According to r2SCAN+rVV10, the short-circuited Ir(110)/Pca2_1-HfO2(001)/Ir(110) heterostructure (8 cation planes thick, fcc Ir strained to fit the film, abrupt single-domain model, polarization counted from cubic fluorite, polarized from bottom to top, with one O moved from the film's outermost layer into the electrode at the top interface, one per 79 Å², neutral cell, planes counted from the interface that the polarization points away from) (remark: not checked against measurements; an electrode reconstructed; the defect may be spread over several sites) has an average Bader charge of the cations in cation plane 1 of 2.58 e, an average Bader charge of the cations in cation plane 2 of 2.65 e, an average Bader charge of the cations in cation plane 3 of 2.65 e, an average Bader charge of the cations in cation plane 4 of 2.66 e, an average Bader charge of the cations in cation plane 5 of 2.66 e and an average Bader charge of the cations in cation plane 6 of 2.66 e.

According to HSE06, Rh at an interstitial site (Rh_i) in zinc-blende gallium arsenide (F-43m, no. 216) (lowest-energy configuration for each charge state) has a Fermi level above EV at which the stable charge state changes between +1 and 0, for a hydrostatic volume change of -1.5% of 0.780 eV, a Fermi level above EV at which the stable charge state changes between +1 and 0, for a hydrostatic volume change of +1.5% of 0.785 eV, an ε(+1/0) − E_VBM at -2% (001) biaxial strain, lowest-energy orientation of 0.561 eV, an ε(+1/0) − E_VBM at +2% (001) biaxial strain, lowest-energy orientation of 0.575 eV, an ε(+1/0) − E_VBM for the lowest-energy orientation under [110] uniaxial stress at -1% strain of 0.682 eV and an ε(+1/0) − E_VBM for the lowest-energy orientation under [110] uniaxial stress at +1% strain of 0.733 eV.

According to PBEsol (partly with r2SCAN force constants) + T-matrix and Boltzmann transport, Nb replacing In (Nb_In) in indium gallium zinc oxide (R3m, no. 160) (ordered structure, charge state +2, phonon-carrier scattering neglected, defect concentration 1×10²⁰ cm⁻³, directionally averaged) (remark: the same calculation in r2SCAN missed its lab check on dopants that give free carriers; the defect's scattering is probably a little low; the change in the bonds probably reaches beyond the atoms calculated; the real, disordered material conducts heat much less well; probably a little high, from the phonon mesh) has an increase in thermal resistivity at room temperature of 11 m K/kW.

According to r2SCAN+rVV10 on rescaled r2SCAN geometries, the V_Ni–C complex in nickel monosilicide (Pnma, no. 62) (C coordinated by 4 Si and 1 Ni) (remark: not checked against measurements) has an interstitial C–vacancy binding energy without zero-point correction (positive = attractive) of 1.90 eV and an energy released when the vacancy captures an interstitial C atom (positive if exothermic, with r²SCAN zero-point correction) of 1.91 eV.

According to PBEsol on r2SCAN+rVV10 geometries, the short-circuited Mo(110)/Pca2_1-Hf0.5Zr0.5O2(001)/Mo(110) heterostructure (8 cation planes thick, ordered alloy, bcc Mo strained to fit the film, abrupt single-domain model, polarization counted from cubic fluorite, with 1/2 O removed for each outermost cation at its top interface, polarized toward the top interface) (remark: not checked against measurements) has an electric field across the film thickness (negative when opposing the polarisation) of -2.5 MV/cm.

According to r²SCAN, substitutional N on an O site with added F near the amorphous HfO2/amorphous In2O3 interface (distance from interface 1 into the amorphous In2O3: 5.5 Å) (remark: one site in one model; includes a wider rearrangement of the stack; an unsure charge correction; its depth differs with its charge; not checked against measurements) has an energy released on binding a free F atom, with the defect in charge state +6 both before and after of 4.52 eV, a binding energy of F relative to a free F atom (positive if bound), Fermi level at the VBM of amorphous In2O3 of 3.34 eV and a dissociation energy for release of a free F atom, EF at midgap of a-In2O3 of 3.91 eV.

At the LAK with a full core hole on r2SCAN geometries level, the mean spectrum of 56 random O atoms in amorphous multicomponent oxide with In, Ga and Zn cations in a mole ratio of 3:1:2 (pristine, broadened by 1 eV, energies aligned to the experimental peak of ZnO) (remark: not checked against measurements; a learned potential made the glass) shows an O K-edge XANES peak cross-section (only peak) of 0.89 Mb.

At the ωB97X-D3(BJ) level, the product complex of the gas-phase abstraction VCl4 + SiCl3 → VCl3 + SiCl4 (triplet) shows an entropy relative to the separated reactants at 298 K and 1 bar of -153.2 J/(mol K), a net charge of the first reactant fragment from Hirshfeld population analysis of -0.24 e and a net spin population on the first reactant fragment of 1.99.

According to DD-PBE0 on HSE06 geometries, a vacancy of O next to a vacancy of O in θ-Al2O3 (C2/m) (charge +1, spin 1/2, on the O site with 3 Al at a mean 1.83 Å and the O site with 3 Al at a mean 1.79 Å, about C1 symmetry) (remark: this charge is never the stable one) has a N↑ − N↓ summed over all Al atoms of 0.72 electrons and a N↑ − N↓ summed over all O atoms of 0.28 electrons.

At the r²SCAN level, Pb on C's site in 3C-SiC (F-43m) (charge +3, 3 unpaired electrons) shows a distance of the lead atom from its nominal lattice position of 0.00 Å.

According to r2SCAN on HSE06 geometries, P on Si's site next to Ti on Hf's site in HfSiO4 (I41/amd) (charge -2, spin 1/2, about C1 symmetry, nucleus: O with 1 Si at 1.62 Å, 1 Ti at 2.11 Å and 1 Hf at 2.21 Å, 2.11 Å from the atom with the most spin) has a Voronoi atomic spin population ρ of 0.014 electrons.

According to RPBE on r2SCAN geometries, vacancy-mediated La diffusion in IrAl (Pm-3m, no. 221) (occupying the Al lattice site, associated with a missing Al atom) (remark: not checked against measurements; an upper bound; activation energies built on it missed their lab check) has a barrier to long-range 3D migration of 1.96 eV and a highest saddle-point energy for solute jumps, relative to the most stable solute–vacancy pair of 0.35 eV.

According to harmonic transition-state theory on RPBE//rev-vdW-DF2, Cl loss from SiH3Cl* to give SiH3* and Cl* on the Si-terminated (10-12) facet of NbSi2 already carrying 13.7 Si adatoms per nm² (lateral cell area: 1.53 nm²) (remark: the layer has a lower arrangement that the search missed; the reactant is unbound in this method, so this means little) has a log10(k1/s⁻¹), forward step, T = 200 °C of 5.3, a log10(k1/s⁻¹), forward step, T = 300 °C of 6.4 and a log10(k1/s⁻¹), forward step, T = 400 °C of 7.3.

According to ωB97M-V//r2SCAN+rVV10, the ligand transfer F* + HCOOH → HCOO* + HF, which hands HCOO to a top In atom (originally bonded to 3 O and 3 F) on fluorinated bixbyite In2O3(111), F areal density 3.4 × 10¹⁴ cm⁻² (A = 1.78 nm² per surface cell) (remark: not checked against measurements; the ligand ends on another atom) has a reaction energy from the separated reactants to the separated products of -0.60 eV.

At the PBEsol level, interstitial Zr in α-quartz GeO2 (P3121) (in the lowest form on its migration path) (remark: not checked against measurements) shows a P_min (q = +2, EF at VBM), lowest principal value of the elastic dipole tensor Pij (P > 0 for expansion) of 1.9 eV, a middle eigenvalue of the elastic dipole tensor, charge state +2, EF at the valence band maximum (positive for lattice expansion) of 4.2 eV and a largest elastic dipole eigenvalue at charge +2, Fermi energy at the valence-band maximum (positive if the lattice expands) of 10.7 eV.

At the TASK level, interstitial-type H defect near the boundary of non-crystalline La2O3 on non-crystalline SiO2 (d = 3.1 Å from interface 1 into a-La2O3, first shell: 1 La / 1 O (charge +1), 3 La (charge -1)) (remark: one site in one model; the same calculation in HSE06 missed its lab check) shows a trap energy ET − EV for the +1/-1 transition, with respect to the a-La2O3 valence band of 2.71 eV.

At the transition-state theory with Eckart tunneling on PW6B95-D3(BJ)//ωB97X-D3(BJ) level, the gas-phase oxidative addition Rh[MeNC(Me)NMe](CO)2 + N2H4 → Rh[MeNC(Me)NMe](NH2)2(CO)2 (Me-amd: N,N'-dimethylacetamidinate) (remark: the same calculation in ωB97M-V missed its lab check on rates; spin-contaminated; may be far slower at low pressure) shows a log₁₀[k∞(100 °C)/(cm³ molec⁻¹ s⁻¹)] of -43.9, a log₁₀[k∞(200 °C)/(cm³ molec⁻¹ s⁻¹)] of -37.8, a log₁₀[k∞(300 °C)/(cm³ molec⁻¹ s⁻¹)] of -33.8 and a log₁₀[k∞(400 °C)/(cm³ molec⁻¹ s⁻¹)] of -30.9.

At the r2SCAN on HSE06 geometries level, Al on Zr's site next to W on Hf's site in HfZrO4 (Pc) (polar orthorhombic phase, Hf and Zr in alternate (001) planes, charge -1, spin 1, about C1 symmetry, nucleus: O with 1 W at 2.03 Å, 1 Hf at 2.12 Å and 1 Zr at 2.16 Å, 2.03 Å from the atom with the most spin) (remark: in a test radical the isotropic part was over 25% off the all-electron value) shows a ¹⁷O Fermi contact term of -2.08 MHz and an anisotropic part b of the ¹⁷O hyperfine interaction (A∥ = a_iso + 2b) of 2.07 MHz.

At the harmonic transition-state theory on RPBE//rev-vdW-DF2 level, the elementary step CHC(CH)O* → CHCO* + CH* on RuAl(110) with mixed Al/Ru termination shows a log10(k1/s⁻¹), forward step, T = 200 °C of 9.4, a log10(k1/s⁻¹), forward step, T = 300 °C of 10.1, a log10(k1/s⁻¹), forward step, T = 400 °C of 10.7 and a log10 of the reverse rate constant in s⁻¹ at 300 °C, per site at unit coverages of 5.6.

At the PBEsol on r2SCAN geometries level, the recoil ejection of Al from the surface of (110) surface of aluminum, initially bare, with 2.2 oxygen atoms added per square nanometer (surface-normal outward recoil, Al with 6 Al-Al / 2 Al-O bonds to the surface, 1.29 Å below the topmost atom, lateral cell 0.90 nm², 0 K) (remark: the same calculation in r2SCAN missed its lab check on differences between elements' cohesive energies) shows a single-point removal energy of neutral Al with no geometry optimization of 5.57 eV.

At the r2SCAN+rVV10 level, the etch step (*Ge)2GeBr2 + HCl(g) → (*Ge)GeBr2Cl + *GeH (HCl breaking the Ge-Ge back bond; once the site has reacted with 1 Br2) on (2×1)-reconstructed Ge(100) surface with each dimer atom capped by a single Br (1.28 nm² slab model) (remark: includes the strain of a crowded layer; one ligand starts as a bridge to another atom; other bonds change too) shows a zero-point correction to the activation barrier (from an intermediate) of 0.00 eV, a transition-state ZPVE relative to that of the separated reactants of -0.01 eV and a ΔZPE_rxn (separated reactants → product) of 0.05 eV.

According to LAK on r2SCAN geometries, an In atom (bonded to 5 O and 1 H; to 6 O without the defect; 2.31 Å from the defect) at an O vacancy holding one H (charge +1; as H on metal; the missing O was bonded to 4 In; nearest metals In at 2.0 Å, In at 2.2 Å, In at 2.2 Å, In at 2.3 Å and Ga at 3.3 Å) in amorphous In-Ga-Zn oxide (In:Ga:Zn = 3:2:1) (remark: such values missed their lab check, which had only other elements; a learned potential made the glass) has a ¹¹⁵In quadrupole coupling C_Q (eQV_zz/h) of -195 MHz.

According to harmonic transition-state theory on RPBE//rev-vdW-DF2, the reaction AlH3(N(CH3)3)* → AlH2(N(CH3)3)* + H* on Al-terminated θ-CuAl2(001) precovered with 0.5 iPr-amd per nm² (1.83 nm² cell, iPr-amd: N,N'-diisopropylacetamidinate) (remark: may be too fast, as any rise to the separated fragments isn't counted) has a log10(k1/s⁻¹), forward step, T = 200 °C of 8.0, a log10(k1/s⁻¹), forward step, T = 300 °C of 9.0, a log10(k1/s⁻¹), forward step, T = 400 °C of 9.7 and a log10 of the reactive sticking probability at 300 °C, assuming no blocking by the layer of -1.7.

According to RPBE ΔSCF on r2SCAN+rVV10 geometries, a Si atom (in C2H6Si; bonded to 2 C, and to 2 Pt of the surface) of the adsorbed product of the step SiMe3* → SiMe2* + Me* (earlier: SiMe3(NMe2) dissociates at its bond to NMe2) on bare Pt(111) surface (0.94 nm⁻² coverage) (remark: not checked against measurements; the program warned about the relaxation's electronic state; the product may have lower forms) has a core-level Si 2p3/2 binding-energy shift (relative to Si bonded to N and 3 C in gaseous SiMe3(NMe2), after adding the adsorbate-free surface's work function) of -0.76 eV.